| formula | space group | theory | computed Eg [eV] |
|---|---|---|---|
| CuGa2AsSe2 | I-4m2 | HISS | 1.34 |